Computed values

crystal & space group & case & theory & mean radial displacement of the defect's first coordination shell (positive outward) [Å] & largest atomic shift in the host crystal [Å] \\
\hline
TaC & I4/mmm & neutral C vacancy, under -1.6% of biaxial strain in the (001) plane, 32-atom cell & DFT-PBE & 0.023 & 0.035 \\
Al2PAs & P3m1 & neutral As-on-P antisite, under +1.2% of biaxial strain in the (0001) plane, 36-atom cell & DFT-PBE & 0.065 & 0.073 \\
CdZn$_5$S$_4$Se$_2$ & P3m1, #156 & neutral antisite Cd on the S sublattice (Cd$_\text{S}$) (site 4 of 4), 36 atoms per supercell & DFT-PBE & 0.263 & 0.430 \\
Ni2Al5 & P63/mmc & neutral Al-on-Ni antisite (12-fold site), 28-atom cell & DFT-r2SCAN & 0.046 & 0.243 \\
Cu$_3$Sn & P6$_3$/mmc, #194 & neutral antisite Cu on the Sn sublattice (Cu$_\text{Sn}$), 24 atoms per supercell & DFT-r2SCAN & -0.120 & 0.179 \\
NaSr2O6Cl & Fm-3m & neutral O vacancy, 40-atom cell & DFT-PBEsol & -0.095 & 0.132 \\
MgTaNbO$_6$ & P$\bar{4}$2$_1$m, #113 & neutral antisite Ta on the Mg sublattice (Ta$_\text{Mg}$), 36 atoms per supercell & DFT-PBEsol & -0.095 & 0.188 \\
InGaAl2O6 & R3 & neutral Al vacancy (site 1 of 2), 40-atom cell & DFT-PBEsol & 0.185 & 0.384 \\
Cd2Hg2SeTe3 & R3m & neutral Te-on-Hg antisite (next to 3 Se and 1 Te), 32-atom cell & DFT-r2SCAN & 0.087 & 0.241 \\
HfSnS2Se2 & P2/m & neutral S-on-Sn antisite, 24-atom cell & PBE+D3(BJ) & -0.086 & 0.206 \\
Sb4Se3Te3 & Pm & neutral Te vacancy (site 1 of 6), 40-atom cell & PBE+D3(BJ) & -0.137 & 0.342 \\
chalcopyrite BeSnAs2 & I-42d & neutral Be vacancy, 32-atom cell & DFT-r2SCAN & -0.084 & 0.088 \\
Ag9InSnSb & P4mm & neutral Ag vacancy (next to 8 Ag, 2 In and 2 Sn), 24-atom cell & DFT-PBE & -0.024 & 0.090 \\
InGaAlN$_3$ & Cm, #8 & neutral vacant N site (Va$_\text{N}$) (next to 1 Al, 1 Ga and 2 In), 36 atoms per supercell & DFT-PBE & -0.019 & 0.277 \\
B1 YN & - & neutral vacant N site (Va$_\text{N}$), 32 atoms per supercell & DFT-PBE & 0.077 & 0.077 \\
Nb$_3$CN$_2$ & R32, #155 & neutral vacant Nb site (Va$_\text{Nb}$), 24 atoms per supercell & DFT (LDA) & 0.127 & 0.142 \\